Relaxed structures from a DFT study of H2O adsorbed on Al-terminated NiAl(100)

They can include metastable forms and reference structures, such as a clean host or a free molecule. Learned potentials proposed many of the starting structures, and made any amorphous part.

A slab (Al48H2Ni36O), relaxed in rev-vdW-DF2 with the first 48 atoms held:
87
Lattice="10.3862 0 0 -3.9947 9.5872 0 0 0 25" pbc="T T F"
Al 1.997 0.4 6
Al 5.992 1.198 6
Al -0.399 1.997 6
Al 3.595 2.796 6
Al 7.59 3.595 6
Al 1.198 4.394 6
Al 5.193 5.193 6
Al -1.198 5.992 6
Al 2.796 6.791 6
Al 6.791 7.59 6
Al 0.399 8.389 6
Al 4.394 9.188 6
Ni 0 0 7.44
Ni 3.995 0.799 7.44
Ni 7.989 1.598 7.44
Ni 1.598 2.397 7.44
Ni 5.593 3.196 7.44
Ni -0.799 3.995 7.44
Ni 3.196 4.794 7.44
Ni 7.19 5.593 7.44
Ni 0.799 6.392 7.44
Ni 4.794 7.19 7.44
Ni -1.598 7.989 7.44
Ni 2.397 8.788 7.44
Al 1.997 0.4 8.881
Al 5.992 1.198 8.881
Al -0.399 1.997 8.881
Al 3.595 2.796 8.881
Al 7.59 3.595 8.881
Al 1.198 4.394 8.881
Al 5.193 5.193 8.881
Al -1.198 5.992 8.881
Al 2.796 6.791 8.881
Al 6.791 7.59 8.881
Al 0.399 8.389 8.881
Al 4.394 9.188 8.881
Ni 0 0 10.321
Ni 3.995 0.799 10.321
Ni 7.989 1.598 10.321
Ni 1.598 2.397 10.321
Ni 5.593 3.196 10.321
Ni -0.799 3.995 10.321
Ni 3.196 4.794 10.321
Ni 7.19 5.593 10.321
Ni 0.799 6.392 10.321
Ni 4.794 7.19 10.321
Ni -1.598 7.989 10.321
Ni 2.397 8.788 10.321
Al 2.001 0.41 11.773
Al 5.996 1.195 11.763
Al -0.397 2.008 11.777
Al 3.6 2.794 11.769
Al 7.605 3.603 11.778
Al 1.184 4.404 11.761
Al 5.184 5.186 11.773
Al -1.208 5.998 11.794
Al 2.787 6.785 11.775
Al 6.801 7.582 11.769
Al 0.397 8.373 11.779
Al 4.398 9.184 11.755
Ni 4.008 0.778 13.232
Ni 7.998 1.581 13.224
Ni 5.621 3.19 13.226
Ni 4.796 7.181 13.208
Ni 2.414 8.789 13.224
Ni -3.988 9.586 13.204
Ni 1.603 2.441 13.251
Ni -0.782 3.997 13.318
Ni 3.158 4.775 13.255
Ni 7.135 5.583 13.287
Ni 0.8 6.378 13.317
Ni -1.613 8.045 13.289
Al 1.985 0.463 14.649
Al 6.011 1.187 14.616
Al -0.409 1.949 14.635
Al 3.652 2.761 14.604
Al 7.597 3.575 14.632
Al 1.192 4.401 14.632
Al -1.25 6.026 14.604
Al 2.832 6.82 14.627
Al 6.762 7.608 14.617
Al 0.418 8.392 14.632
Al 4.409 9.177 14.611
Al 5.135 5.175 14.651
O 1.333 4.287 16.613
H 1.235 3.342 16.885
H 2.234 4.58 16.894
